Simulation summary

Q: What does r2SCAN+rVV10 give for tetragonal SnBeAg2Se4 (I-42m)?
A: The √⟨u²⟩ per Cartesian component for Ag at 0 K is 0.057 Å, the √⟨u²⟩ per Cartesian component for Be at 0 K is 0.073 Å, the √⟨u²⟩ per Cartesian component for Sn at 0 K is 0.040 Å and the √⟨u²⟩ per Cartesian component for Se at 0 K is 0.046 Å.

Task: estimate the DFT (r2SCAN) result for tetragonal Na3PS4 (P-421c).
Answer: √⟨u²⟩ per Cartesian component for Na at 0 K 0.082 Å, √⟨u²⟩ per Cartesian component for P at 0 K 0.050 Å and √⟨u²⟩ per Cartesian component for S at 0 K 0.060 Å

Q: What does r2SCAN+rVV10 give for tetragonal In2BaTe4 (P4/nbm)?
A: The √⟨u²⟩ per Cartesian component for Ba at 0 K is 0.045 Å, the √⟨u²⟩ per Cartesian component for In at 0 K is 0.043 Å and the √⟨u²⟩ per Cartesian component for Te at 0 K is 0.043 Å.

Task: estimate the r2SCAN+rVV10 result for tetragonal BiSr2Ba2SbO (I4mm).
Answer: √⟨u²⟩ per Cartesian component for Ba at 0 K 0.043 Å, √⟨u²⟩ per Cartesian component for Sr at 0 K 0.043 Å, √⟨u²⟩ per Cartesian component for Bi at 0 K 0.036 Å, √⟨u²⟩ per Cartesian component for Sb at 0 K 0.040 Å and √⟨u²⟩ per Cartesian component for O at 0 K 0.070 Å

Q: What does DFT (r2SCAN) give for C14 Laves phase Au2K (P6_3/mmc)?
A: The √⟨u²⟩ per Cartesian component for K at 0 K is 0.058 Å and the √⟨u²⟩ per Cartesian component for Au at 0 K is 0.037 Å.

Task: estimate the DFT (r2SCAN) result for tetragonal YbClF (P4/nmm).
Answer: √⟨u²⟩ per Cartesian component for Yb at 0 K 0.035 Å, √⟨u²⟩ per Cartesian component for Cl at 0 K 0.055 Å and √⟨u²⟩ per Cartesian component for F at 0 K 0.060 Å

Task: estimate the DFT (r2SCAN) result for tetragonal Ni2Mn3 (P4/mmm).
Answer: √⟨u²⟩ per Cartesian component for Mn at 0 K 0.042 Å and √⟨u²⟩ per Cartesian component for Ni at 0 K 0.040 Å

Q: What does DFT (r2SCAN) give for NaNd3GeS7 (P63)?
A: The √⟨u²⟩ per Cartesian component for Na at 0 K is 0.060 Å, the √⟨u²⟩ per Cartesian component for Nd at 0 K is 0.036 Å, the √⟨u²⟩ per Cartesian component for Ge at 0 K is 0.040 Å and the √⟨u²⟩ per Cartesian component for S at 0 K is 0.051 Å.

Q: What does DFT (r2SCAN) give for orthorhombic TiCuLa2S5 (Cmc2_1)?
A: The √⟨u²⟩ per Cartesian component for La at 0 K is 0.036 Å, the √⟨u²⟩ per Cartesian component for Cu at 0 K is 0.049 Å, the √⟨u²⟩ per Cartesian component for Ti at 0 K is 0.046 Å and the √⟨u²⟩ per Cartesian component for S at 0 K is 0.050 Å.

Q: What does DFT (r2SCAN) give for hexagonal GaCoDy3Se7 (P6_3)?
A: The √⟨u²⟩ per Cartesian component for Dy at 0 K is 0.037 Å, the √⟨u²⟩ per Cartesian component for Co at 0 K is 0.050 Å, the √⟨u²⟩ per Cartesian component for Ga at 0 K is 0.042 Å and the √⟨u²⟩ per Cartesian component for Se at 0 K is 0.042 Å.

Task: estimate the DFT (r2SCAN) result for RhZn (Pm-3m).
Answer: √⟨u²⟩ per Cartesian component for Rh at 0 K 0.036 Å and √⟨u²⟩ per Cartesian component for Zn at 0 K 0.040 Å

Task: estimate the r2SCAN+U result for spinel Co2ZnO4.
Answer: √⟨u²⟩ per Cartesian component for Zn at 0 K 0.038 Å, √⟨u²⟩ per Cartesian component for Co at 0 K 0.032 Å and √⟨u²⟩ per Cartesian component for O at 0 K 0.047 Å

Task: estimate the DFT (r2SCAN) result for cubic PtTi3 (Pm-3n).
Answer: √⟨u²⟩ per Cartesian component for Ti at 0 K 0.044 Å and √⟨u²⟩ per Cartesian component for Pt at 0 K 0.029 Å

Task: estimate the r2SCAN+U result for orthorhombic SnMn2PbO8 (Cmmm).
Answer: √⟨u²⟩ per Cartesian component for Pb at 0 K 0.027 Å, √⟨u²⟩ per Cartesian component for Mn at 0 K 0.034 Å, √⟨u²⟩ per Cartesian component for Sn at 0 K 0.030 Å and √⟨u²⟩ per Cartesian component for O at 0 K 0.055 Å

Q: What does DFT (r2SCAN) give for CdBe2Se3 (Fdd2)?
A: The √⟨u²⟩ per Cartesian component for Cd at 0 K is 0.043 Å, the √⟨u²⟩ per Cartesian component for Be at 0 K is 0.071 Å and the √⟨u²⟩ per Cartesian component for Se at 0 K is 0.041 Å.

Task: estimate the DFT (r2SCAN) result for tetragonal NiBa2N2 (I4/mmm).
Answer: √⟨u²⟩ per Cartesian component for Ba at 0 K 0.039 Å, √⟨u²⟩ per Cartesian component for Ni at 0 K 0.045 Å and √⟨u²⟩ per Cartesian component for N at 0 K 0.069 Å

Q: What does r2SCAN+U give for orthorhombic CrCoO4 (Cmcm)?
A: The √⟨u²⟩ per Cartesian component for Co at 0 K is 0.042 Å, the √⟨u²⟩ per Cartesian component for Cr at 0 K is 0.038 Å and the √⟨u²⟩ per Cartesian component for O at 0 K is 0.059 Å.

Task: estimate the DFT (r2SCAN) result for monoclinic Ca3N2 (C2/m).
Answer: √⟨u²⟩ per Cartesian component for Ca at 0 K 0.051 Å and √⟨u²⟩ per Cartesian component for N at 0 K 0.064 Å

Q: What does r2SCAN+rVV10 give for rhombohedral Bi8Te3 (R-3m)?
A: The √⟨u²⟩ per Cartesian component for Bi at 0 K is 0.038 Å and the √⟨u²⟩ per Cartesian component for Te at 0 K is 0.041 Å.

Q: What does r2SCAN+U give for monoclinic MoSrF5 (C2/c)?
A: The √⟨u²⟩ per Cartesian component for Sr at 0 K is 0.041 Å, the √⟨u²⟩ per Cartesian component for Mo at 0 K is 0.036 Å and the √⟨u²⟩ per Cartesian component for F at 0 K is 0.075 Å.

Q: What does r2SCAN+rVV10 give for GeAsTe3 (P21/m)?
A: The √⟨u²⟩ per Cartesian component for Ge at 0 K is 0.051 Å, the √⟨u²⟩ per Cartesian component for As at 0 K is 0.051 Å and the √⟨u²⟩ per Cartesian component for Te at 0 K is 0.042 Å.

Task: estimate the DFT (r2SCAN) result for hexagonal Ca3SbBO3 (P6_3/mmc).
Answer: √⟨u²⟩ per Cartesian component for Ca at 0 K 0.050 Å, √⟨u²⟩ per Cartesian component for Sb at 0 K 0.039 Å, √⟨u²⟩ per Cartesian component for B at 0 K 0.053 Å and √⟨u²⟩ per Cartesian component for O at 0 K 0.061 Å

Q: What does r2SCAN+rVV10 give for cubic antiperovskite BiSr3N?
A: The √⟨u²⟩ per Cartesian component for Sr at 0 K is 0.046 Å, the √⟨u²⟩ per Cartesian component for Bi at 0 K is 0.036 Å and the √⟨u²⟩ per Cartesian component for N at 0 K is 0.062 Å.

Task: estimate the DFT (r2SCAN) result for hexagonal Mn6ZrGe6 (P6/mmm).
Answer: √⟨u²⟩ per Cartesian component for Zr at 0 K 0.036 Å, √⟨u²⟩ per Cartesian component for Mn at 0 K 0.038 Å and √⟨u²⟩ per Cartesian component for Ge at 0 K 0.039 Å

Q: What does DFT (r2SCAN) give for cubic SnBi12O20 (I23)?
A: The √⟨u²⟩ per Cartesian component for Bi at 0 K is 0.033 Å, the √⟨u²⟩ per Cartesian component for Sn at 0 K is 0.035 Å and the √⟨u²⟩ per Cartesian component for O at 0 K is 0.063 Å.

Q: What does r2SCAN+rVV10 give for smirnite (Bi2O5Te)?
A: The √⟨u²⟩ per Cartesian component for Bi at 0 K is 0.033 Å, the √⟨u²⟩ per Cartesian component for Te at 0 K is 0.036 Å and the √⟨u²⟩ per Cartesian component for O at 0 K is 0.068 Å.

Q: What does r2SCAN+rVV10 give for orthorhombic CdTmCsTe3 (Cmcm)?
A: The √⟨u²⟩ per Cartesian component for Cs at 0 K is 0.051 Å, the √⟨u²⟩ per Cartesian component for Tm at 0 K is 0.038 Å, the √⟨u²⟩ per Cartesian component for Cd at 0 K is 0.046 Å and the √⟨u²⟩ per Cartesian component for Te at 0 K is 0.041 Å.

Task: estimate the r2SCAN+U result for Y2MoO5 (Pnma).
Answer: √⟨u²⟩ per Cartesian component for Y at 0 K 0.033 Å, √⟨u²⟩ per Cartesian component for Mo at 0 K 0.029 Å and √⟨u²⟩ per Cartesian component for O at 0 K 0.053 Å

Task: estimate the DFT (r2SCAN) result for trigonal MnCuNaSe2 (P3m1).
Answer: √⟨u²⟩ per Cartesian component for Na at 0 K 0.074 Å, √⟨u²⟩ per Cartesian component for Cu at 0 K 0.059 Å, √⟨u²⟩ per Cartesian component for Mn at 0 K 0.051 Å and √⟨u²⟩ per Cartesian component for Se at 0 K 0.045 Å

Q: What does DFT (r2SCAN) give for orthorhombic AlV3C (Cmcm)?
A: The √⟨u²⟩ per Cartesian component for V at 0 K is 0.039 Å, the √⟨u²⟩ per Cartesian component for Al at 0 K is 0.047 Å and the √⟨u²⟩ per Cartesian component for C at 0 K is 0.051 Å.

Q: What does DFT (r2SCAN) give for orthorhombic K2BeC4O8 (Pnma)?
A: The √⟨u²⟩ per Cartesian component for K at 0 K is 0.063 Å, the √⟨u²⟩ per Cartesian component for Be at 0 K is 0.065 Å, the √⟨u²⟩ per Cartesian component for C at 0 K is 0.060 Å and the √⟨u²⟩ per Cartesian component for O at 0 K is 0.070 Å.

Q: What does DFT (r2SCAN) give for Ca3Ga4O9 (Cmm2)?
A: The √⟨u²⟩ per Cartesian component for Ca at 0 K is 0.050 Å, the √⟨u²⟩ per Cartesian component for Ga at 0 K is 0.038 Å and the √⟨u²⟩ per Cartesian component for O at 0 K is 0.058 Å.